Computed values

* Sc₄P₃S (Cmmm), (110) surface plane, terminated by a half layer of PS, with 2 Sc beneath: r2SCAN meta-GGA surface energy 1.72 J/m²
* Zr₄N₅ (C2/m), (201) surface plane, N-terminated, with ZrN beneath: r2SCAN meta-GGA surface energy 1.29 J/m²
* Bi₂OSe₂ (P4/nmm), (100) surface plane, Bi₂OSe₂-terminated, with Bi₂OSe₂ beneath: r²SCAN+rVV10 surface energy 0.57 J/m²
* AgCSO₃F₃ (R3̄), (101̄1) surface plane, F-terminated, with AgO beneath: r²SCAN+rVV10 surface energy 0.21 J/m²
* Ba2CaWN4 (Fddd), (101) surface, ending in Ba over Ca: r2SCAN meta-GGA surface energy 0.73 J/m²
* ZnInAlO4 (Cmcm), (110) surface, ending in ZnAl over O: r2SCAN meta-GGA surface energy 1.16 J/m²
* YNi4As2 (P42/mnm), (211) surface, ending in Ni over NiAs: r2SCAN meta-GGA surface energy 1.40 J/m²
* SrP3 (C2/m), (20-1) surface, ending in Sr over Sr and 6 P: r2SCAN meta-GGA surface energy 0.55 J/m²
* Ti₅Te₄ (I4/m), (310) surface plane, Te-terminated, with Ti, Te and Ti beneath: r2SCAN meta-GGA surface energy 0.41 J/m²
* Ba₆ZnAl (I4/mmm), (101) surface plane, terminated by a half layer of Zn, with Ba beneath: r2SCAN meta-GGA surface energy 0.40 J/m²
* YNiIn₂ (Cmcm), (010) surface plane, Y-terminated, with 2 In beneath: r2SCAN meta-GGA surface energy 1.11 J/m²
* FeV₂S₄ (C2/m), (110) surface plane, S-terminated, with V beneath: r2SCAN meta-GGA surface energy 0.69 J/m²
* La₃Ta₂N₆ (I4/mmm), (101) surface plane, TaN-terminated, with N beneath: r2SCAN meta-GGA surface energy 1.33 J/m²
* Ho₂AlSi₂ (Immm), (011) surface plane, HoSi-terminated, with Al beneath: r2SCAN meta-GGA surface energy 1.29 J/m²
* MgRhTeO₆ (P3̄1c), (101̄0) surface plane, terminated by TeO₂ (out of RhTeO₄), with RhO₂ (out of RhTeO₄) and Mg₂O₄ beneath: r2SCAN meta-GGA surface energy 1.36 J/m²
* Ag2GeSeS2 (Cmc21), (110) surface, ending in GeSeS over Ag: r2SCAN meta-GGA surface energy 0.29 J/m²
* LiSbF₄ (P2₁3), (210) surface plane, F-terminated, with Sb beneath: r2SCAN meta-GGA surface energy 0.38 J/m²
* Mg6GaGe2 (Immm), (011) surface, ending in Mg over Ge, Mg, Mg and Ga: r2SCAN meta-GGA surface energy 1.12 J/m²
* CaAg2 (Imma), (001) surface, ending in 2 Ag over Ca: r2SCAN meta-GGA surface energy 0.91 J/m²
* CaMg₂Ni₉ (R3̄m), (0001) surface plane, terminated by a half layer of Ni, with Mg beneath: r2SCAN meta-GGA surface energy 1.88 J/m²
* Sr₂Ca₃Ag₂ (C2/m), (100) surface plane, terminated by a half layer of Ca, with Ca and SrAg beneath: r2SCAN meta-GGA surface energy 0.48 J/m²
* L10 MnPd (P4/mmm), (101) surface plane, MnPd-terminated, with MnPd beneath: r2SCAN meta-GGA surface energy 1.58 J/m²
* SrNi₂V₂O₈ (I4₁cd), (110) surface plane, terminated by a half layer of O, with O (out of NiV₂O₄), NiV₂O₃ (out of NiV₂O₄), a half layer of O, O, Sr₂Ni₂O₂, O and 2 O beneath: r²SCAN+U surface energy 1.24 J/m²
* Mn5Ge2 (Ibam), (110) surface, ending in Mn over Ge: r2SCAN meta-GGA surface energy 1.27 J/m²